First-principles data

With r²SCAN+rVV10, we obtain for monoclinic Zn2Al3Sb3Te2 (space group C2) a ρ_calc of 4.80 g/cm³, an energy above the convex hull of competing phases of 28 meV atom⁻¹ and a cohesive energy of 3.13 eV atom⁻¹.
With rev-vdW-DF2, we obtain for tetradymite-type Sb2Te2Se (space group R-3m) a ρ_calc of 6.21 g/cm³, an energy above the convex hull of competing phases of -16 meV atom⁻¹ and a DOS(EF) of 0.00 per eV per atom.
Calculations on tetragonal LiBa2CuTe4 (space group P-4m2) with DFT-r2SCAN yield a lowest plasma energy Ep over electric-field directions of 0.09 eV, a planar-surface αs of 56 %, a Q_LSP (−ε′/ε″) at 633 nm of 0.00, a reflectance at 633 nm of 15 % and a T_vis (daylight, 10 nm thick film) of 79 %.
Calculations on cubic Ca3YTe4 (space group Pm-3m) (wavelength: 633, thickness: 10) with r²SCAN, for the best-conducting or the mean polarisation yield a lowest plasmon energy (best-conducting or mean polarization) of 1.33 eV.
Calculations on rhombohedral In3Sn4P3S4 (space group R3m) with DFT-HSE06 yield a calculated Eg^dir of 0.74 eV and a calculated band gap with SOC of 0.69 eV.
With DFT-PBEsol, we obtain for ZrBeSi (space group P63/mmc) a ρph(300 K) along the most conductive axis of 13.54 uOhm cm, a resistivity anisotropy ρ_max/ρ_min of 1.14, a phonon contribution to the electrical resistivity at 77 K (Ziman formula) of 1.27 uOhm cm, a phonon-limited temperature coefficient of resistivity α (300 K) of 0.43 % per K, a Drude scattering time τ at 300 K of 46.1 fs and a DFT-PBEsol intraband plasma frequency of 2.68 eV.
Calculations on cubic Li2MgPb (space group Fm-3m) with phonons alone in PBEsol, at 300 K yield an electron mean free path at 300 K of 10.4 nm.
Calculations on α-ThSi2-type CaSi2 with linear response in PBEsol yield an electron-phonon coupling constant λ of 0.42.